At the r²SCAN level, the 12 O atoms (those within 4 Å of the defect) at interstitial H (charge -1; as H on metal; nearest metals Ga at 1.6 Å, Zn at 2.0 Å, Ga at 2.6 Å, Zn at 3.1 Å and In at 3.2 Å) in InGaZnO4 in a low-density amorphous state at 5.53 g/cm³ (remark: not checked against measurements; a learned potential made the glass; usually not the lowest form at this charge; without the cell's charged background, about 0.2 eV higher per unit of positive charge) shows a mean initial-state O 1s binding-energy shift (relative to the same atoms without the defect) of -0.20 eV.